First-principles data

[HSE06 hybrid DFT] AlCu₂TeSe₂ (Cmc2₁, #36), (100)-oriented surface, thickness t = 11.8 Å: calculated band-gap energy = 0.0 eV
[r²SCAN+D3(BJ)] MgRbSb (P4/nmm, #129), (100)-oriented surface, thickness t = 21.8 Å: CBM depth below vacuum = 2.2 eV
[HSE06 hybrid DFT] Cs3PS3 (R3m): a-axis length = 11.14 Å, lattice parameter c = 6.928 Å, mass density = 3.515 g/cm^3, avg. NN distance rNN = 2.699 Å, mean nearest-neighbour (NN) separation for sulfur = 2.107 Å
[r2SCAN meta-GGA] Al₃CuPt₂ (P4/mmm, #123): average volume per atom = 14 A^3/atom
[r2SCAN meta-GGA] WCa₂O₅ (C2, #5), silver substitutional on calcium (AgCa), substitution level 1/8: calculated largest energy gap near the Fermi level = 2.547 eV, calculated gap between the highest occupied and lowest unoccupied levels = 0.891 eV
[HSE06 hybrid DFT] CoAl₇Ir₈ (Fd3̄m, #227), far configuration (remark: doubtful: it includes the strain energy of another functional's geometry): defect pairing energy (negative when pairing is favourable) = 0.556 eV
[rev-vdW-DF2+U] MoY₃O₆ (R3̄, #148): largest local magnetic moment (spin contribution) = 2.576 Bohr magnetons
[HSE06 hybrid DFT] thortveitite (scandium disilicate) (C2/m, #12), lead substitutional on silicon (PbSi), substitution level 1/6: mean distance between the dopant and its 4 nearest neighbours = 2.038 Å, relative change in volume per atom = 4.395 %
[MACE-MPA-0 (machine-learned potential)] Co₂IrW (Cmcm, #63): average volume per atom = 13 A^3/atom
[DFT-LDA] SnGe₃S₂Te₂ (Pm, #6), aluminum substitutional on germanium (AlGe) (next to 1 S), substitution level 1/12 (remark: doubtful: it includes the strain energy of another functional's geometry): substitution energy E_sub = -0.5 eV
[r2SCAN meta-GGA] In₃NSb₂ (I4̄m2, #119), (100)-oriented surface, thickness t = 6.3 Å: surface energy per unit area = 0.4 J/m^2
[PET-MAD-S 1.6 (machine-learned potential)] Sn₃GeSi₁₀ (Cm, #8), neutral silicon vacancy (VSi) (site 6 of 10), 42-atom supercell, referenced to the pure elements: defect formation enthalpy ΔHf = 2.2 eV
[DFT-LDA] In₄HgP₄S (R3m, #160), (112̄0)-oriented surface, thickness t = 8.3 Å: E_vac − E_VBM = 5.6 eV
[r²SCAN+rVV10] Sr2Ni2As2N (P-1): near-Fermi-level density of states (DOS, window half-width ≈ 0.4 eV) = 0.587 states/eV per atom
[BEEF-vdW] NiV₇ (Im3̄m, #229): near-Fermi-level density of states (DOS, window half-width ≈ 0.4 eV) = 1.451 states/eV per atom
[GGA-PBEsol] Cu₃Mg₃Ca (P6₃/m, #176), (0001)-oriented surface, thickness t = 4.2 Å: surface energy per unit area = 0.9 J/m^2
[HSE06 hybrid DFT] MnNaRb₂F₆ (I4/mmm, #139): ΔEf = -2.9 eV/atom
[HSE06 hybrid DFT] AlZn₂Cu (I4/mmm, #139), neutral zinc vacancy (VZn), 36-atom supercell, referenced to the pure elements (remark: doubtful: it includes the strain energy of another functional's geometry): defect formation enthalpy ΔHf = 0.3 eV
[r2SCAN meta-GGA] VCl₃ (vanadium(III) chloride) (P3̄1m, #162), neutral vanadium vacancy (Vac_{V}), 24-atom supercell: total spin magnetic moment of the cell = 7 Bohr magnetons, largest local magnetic moment (spin contribution) = 1.785 Bohr magnetons
[r²SCAN+rVV10] NbSe₂ (niobium diselenide) (P6₃/mmc, #194), titanium substitutional on niobium (TiNb) (site 2 of 2), with 8.33% titanium: a-axis length = 3.486 Å, lattice parameter c = 25.14 Å, mean distance between the dopant and its 6 nearest neighbours = 2.583 Å, relative change in volume per atom = 0.641 %
[r²SCAN+SOC] Ga₅Ti₃ (Pmmm, #47), neutral gallium-on-titanium antisite defect (GaTi) (next to 10 Ga and 2 Ti), 32-atom supercell: near-Fermi-level density of states (DOS, window half-width ≈ 0.4 eV) = 0.458 states/eV per atom
[r²SCAN+rVV10] WCoYNaO₆ (P2₁, #4), neutral yttrium-on-sodium antisite defect (YNa), 40-atom supercell: calculated largest energy gap near the Fermi level = 0.344 eV
[MACE-MPA-0 (machine-learned potential)] Al₂MgSe₄ (I4̄, #82), neutral magnesium vacancy (VMg), 35-atom supercell, referenced to the pure elements: defect formation enthalpy ΔHf = 3.7 eV
[HSE06 hybrid DFT] Tl₂KCsSe₄ (I422, #97): calculated band-gap energy = 2.0 eV
[r2SCAN meta-GGA] Co2PdNi (I-4m2), (100) surface, 7.3 Å film: work function φ = 4.6 eV
[GGA-PBEsol] Pt5Al (P4/mmm), neutral Al vacancy, 54-atom cell, Al-rich: defect formation enthalpy ΔHf = 2.6 eV
[DFT-LDA] NiAs-type aluminum arsenide: near-Fermi-level density of states (DOS, window half-width ≈ 0.4 eV) = 0.238 states/eV per atom
[r2SCAN meta-GGA] Hg₂Ba₄AsP₃ (Cm, #8): calculated band-gap energy = 0.5 eV
[r2SCAN meta-GGA] Tl₂LaAcTe₃Se (Pm, #6): directional harmonic mean hole mass ⟨1/mh*⟩⁻¹ = 0.314 m_e, modulus of rigidity (Hill average) = 16.27 GPa, isotropic Young's modulus in the Voigt–Reuss–Hill (VRH) scheme = 40.88 GPa, AcLaTl₂Se₄–AcLaTl₂Te₄ mixing energy (P2/m endmembers as reference) = 8.846 meV/atom, Poisson's ratio (Voigt–Reuss–Hill average) = 0.256, speed of sound (longitudinal, polycrystalline) = 2.719 km s⁻¹
[GGA-PBEsol] Cr5Pt3 (Cmmm), Fe substituting for Pt (next to 8 Cr and 4 Pt), 1 in 12 (remark: doubtful): near-Fermi-level density of states (DOS, window half-width ≈ 0.4 eV) = 0.975 states/eV per atom, DOS spin polarization near EF = 5.91 %, total spin magnetic moment of the cell = 10.18 Bohr magnetons, largest local magnetic moment (spin contribution) = 2.179 Bohr magnetons
[DFT-LDA] RhNbSe2Te2 (Pm), sheet, 2 layers (remark: doubtful): work function φ = 5.2 eV
[mBEEF] GaIn₂AsSb₂ (I4̄m2, #119), (100)-oriented surface, thickness t = 8.8 Å: E_vac − E_VBM = 4.9 eV